DFT results

According to DFT (r2SCAN), a neutral Ti-on-Nb antisite in Ti2NbAl3 in Cmmm (36-atom cell, from the pure elements) has an E_form of -0.1 eV. At the r2SCAN+rVV10 level, a neutral O vacancy (site 4 of 4) in HFeO2 in P1 (32-atom cell, from the pure elements) shows an E_form of 4.1 eV. At the DFT (r2SCAN) level, the neutral O vacancy (site 4 of 4) in lithium yttrium double tungstate in P2/c (48-site supercell, all Δμ = 0 relative to the elemental phases) shows an E_form of 5.3 eV. At the PET-OMat-S (machine-learned potential) level, a neutral Be-on-Te antisite in BeZnSeTe in Pmm2 (32-atom cell, from the pure elements) shows an E_form of 4.1 eV. According to AM05, neutral antisite P on the As sublattice (site 1 of 5) in InGa6P2As5 in Imm2 (28-site supercell, all Δμ = 0 relative to the elemental phases) (remark: doubtful: it includes the strain energy of another functional's geometry) has an E_form of -0.1 eV. According to DFT-PBEsol, the neutral Si vacancy in Sc2Zn3Si in Fmmm (36-site supercell, all Δμ = 0 relative to the elemental phases) has an E_form of 2.4 eV. At the hybrid DFT (HSE06) level, a neutral Bi vacancy in AgBiOSe in P4/nmm (32-atom cell, from the pure elements) (remark: doubtful: it includes the strain energy of another functional's geometry) shows an E_form of 3.5 eV. At the DFT (r2SCAN) level, a neutral Si vacancy in Zr4C3Si in P63/mmc (64-atom cell, from the pure elements) (remark: doubtful) shows an E_form of 1.9 eV. At the hybrid DFT (HSE06) level, the neutral Ru vacancy in RuIr5 in Cmmm (36-atom supercell, Ru-rich conditions) (remark: doubtful: it includes the strain energy of another functional's geometry) shows an E_form of 2.7 eV. According to DFT-PBEsol, a neutral Se-on-Zn antisite (site 5 of 5) in MgZn5S4Se2 in Cm (24-atom cell, from the pure elements) has an E_form of 3.6 eV. According to hybrid DFT (HSE06), a neutral Sc-on-Al antisite in MgScAlO4 in Imma (28-atom cell, from the pure elements) (remark: doubtful: it includes the strain energy of another functional's geometry) has an E_form of -1.1 eV. According to DFT (LDA), a neutral Sb vacancy (4-fold site) in Sr2MgPd4Sb3 in P-4m2 (30-atom cell, from the pure elements) (remark: doubtful: it includes the strain energy of another functional's geometry) has an E_form of 3.9 eV. According to PET-OMat-S (machine-learned potential), neutral antisite In on the vanadium sublattice in VNi5In in P4/mmm (28-site supercell, all Δμ = 0 relative to the elemental phases) has an E_form of 1.4 eV. At the hybrid DFT (HSE06) level, neutral antisite Ge on the Pt sublattice (next to 12 Pt) in Pt7Ge in Fm-3m (32-atom supercell, Pt-rich conditions) (remark: doubtful: it includes the strain energy of another functional's geometry) shows an E_form of 0.6 eV. According to PET-OMAD-S (machine-learned potential), neutral antisite Ga on the Ti sublattice (next to 10 Ga and 2 Ti) in Ti3Ga5 in Pmmm (32-atom supercell, Ga-rich conditions) has an E_form of 0.5 eV. According to PET-OMAD-S (machine-learned potential), neutral H in an interstitial position in ordered Cd0.875Hg0.125Se0.875Te0.125 in P3m1 (48-site supercell, all Δμ = 0 relative to the elemental phases) has an E_form of 1.2 eV.